DFT results

We ran PBEsol on rhombohedral Cu$_4$CsP$_3$ (R$\bar{3}$m) and found that its elastic stiffness constant C$_{33}$ is 133.0 GPa, its elastic stiffness constant C$_{44}$ is 28.75 GPa, its polycrystalline Poisson's ratio ν (Hill average) is 0.315, its speed of sound (longitudinal, polycrystalline) is 4.429 km s⁻¹, its polycrystalline shear wave velocity is 2.303 km s⁻¹ and its θ$_D$ from the mean sound velocity is 293.1 K.

When rhombohedral WK$_3$O$_3$F$_3$ (R3) is calculated with PBEsol, the elastic stiffness constant C$_{33}$ is 37.49 GPa, the elastic stiffness constant C$_{44}$ is 19.49 GPa, the polycrystalline Poisson's ratio ν (Hill average) is 0.300, the speed of sound (longitudinal, polycrystalline) is 3.772 km s⁻¹, the polycrystalline shear wave velocity is 2.018 km s⁻¹ and the θ$_D$ from the mean sound velocity is 260.5 K.

We ran PBEsol on trigonal Co$_2$SiGe$_2$ (P$\bar{3}$m1) and found that its elastic stiffness constant C$_{33}$ is 249.4 GPa, its elastic stiffness constant C$_{44}$ is 67.57 GPa, its polycrystalline Poisson's ratio ν (Hill average) is 0.354, its speed of sound (longitudinal, polycrystalline) is 5.622 km s⁻¹, its polycrystalline shear wave velocity is 2.675 km s⁻¹ and its θ$_D$ from the mean sound velocity is 382.6 K.

We ran PBEsol on trigonal ZrTa$_5$CN$_2$ (P3m1) and found that its elastic stiffness constant C$_{33}$ is 466.9 GPa, its elastic stiffness constant C$_{44}$ is 122.7 GPa, its polycrystalline Poisson's ratio ν (Hill average) is 0.285, its speed of sound (longitudinal, polycrystalline) is 5.609 km s⁻¹, its polycrystalline shear wave velocity is 3.074 km s⁻¹ and its θ$_D$ from the mean sound velocity is 426.2 K.